{"formula": "tetragonal CHB", "sg": "P4/nmm", "xc": "hybrid DFT (HSE06)", "calculated energy gap [eV]": 2.31}
{"formula": "cubic Sn(BF4)2 (tin(II) fluoroborate)", "sg": "Fm-3m", "xc": "HSE06+D3", "calculated lowest direct bandgap [eV]": 7.43, "volumetric mass density [g cm⁻³]": 2.63, "decomposition energy ΔE_d (compound minus competing phases) [meV/atom]": -11}
{"formula": "rhombohedral SrGe3Si4", "sg": "R-3m", "xc": "DFT (r2SCAN)", "shear modulus of elasticity [GPa]": 54, "Young's modulus E [GPa]": 130}
{"formula": "monoclinic TiYO3F", "sg": "C2/m", "xc": "DFT (r2SCAN)", "cell volume per atom [Å^3/atom]": 13.6}
{"formula": "orthorhombic Sn7TiO16", "sg": "Immm", "xc": "r2SCANh", "formation enthalpy [eV per atom]": -2.04}
{"formula": "InNbCl3", "sg": "R-3", "xc": "r2SCAN+rVV10", "cell volume per atom [Å^3/atom]": 25.3}
{"formula": "tialite (dialuminium titanium pentaoxide)", "case": "temperature: 300", "xc": "hybrid DFT (HSE06)", "lattice thermal conductivity along the c axis at 300 K (BTE, HSE06) [W/mK]": 12.41, "measured": "thermal conductivity 2 W/(m K)"}
{"formula": "orthorhombic Th3YN5", "sg": "Cmcm", "xc": "DFT (PBEsol)", "total magnetic moment per atom [μ_B/atom]": 0.00}
{"formula": "cubic CoGe2 (cobalt digermanide)", "sg": "Fm-3m", "xc": "DFT (r2SCAN)", "calculated energy gap [eV]": 0.00, "measured": "CoGe2 (phase not stated): band gap 0 eV (metallic, no gap)"}
{"formula": "tetragonal Zn3Si2P6H4", "sg": "I-42d", "xc": "r2SCANh", "cell volume per atom [Å^3/atom]": 16.2}
{"formula": "cubic Al3Si", "sg": "Pm-3m", "xc": "DFT (PBEsol)", "bulk modulus B_0 [GPa]": 83}
{"formula": "In5SbTe4", "sg": "I4/mmm", "case": "(001) surface", "xc": "r2SCAN+rVV10", "WF [eV]": 4.21}
{"formula": "Zn2GeSiAs4", "sg": "Pc", "case": "(010) surface", "xc": "DFT (r2SCAN)", "E_vac − E_VBM [eV]": 5.24}
{"formula": "TmWB4", "sg": "Pbam", "xc": "hybrid DFT (HSE06)", "remark": "4f moments left out", "total magnetic moment per atom [μ_B/atom]": 0.00}
{"formula": "triclinic Sc4Ca2O7", "sg": "P-1", "xc": "DFT (r2SCAN)", "volumetric mass density [g cm⁻³]": 3.85, "decomposition energy ΔE_d (compound minus competing phases) [meV/atom]": 113, "E_coh [eV per atom]": 6.46, "D(E_F) [per eV per atom]": 0.28}
{"formula": "tetragonal In3Au5PdLa2Ca", "sg": "I-4m2", "xc": "DFT (r2SCAN)", "total magnetic moment per atom [μ_B/atom]": 0.00}